Simulation summary

A Li-for-Sr substitution in calcium ferrite-type strontium scandate (Δμ at the growth limit of lowest defect ΔH_f) was studied in r2SCAN with HSE06 band edges, where its formation energy with Fermi level at valence band top (charge +1) equals 1.48 eV, its formation energy with Fermi level at valence band top (charge 0) equals 2.00 eV and its formation energy with Fermi level at valence band top (charge -1) equals 2.65 eV.

A Se-for-Te substitution in cubic ruthenium ditelluride (Δμ at the growth limit of lowest defect ΔH_f) was studied in r2SCAN with HSE06 band edges, where its formation energy with Fermi level at valence band top (charge 0) equals 0.23 eV.